Compound & Symmetry & Theory & Calculated minimum direct band gap [eV] \\
\hline
titanium tin oxide (TiSnO4) & Cmmm & DFT-PBEsol & 1.572 \\
Sn5S2SeTe2 & I4mm & DFT-PBE & 0.293 \\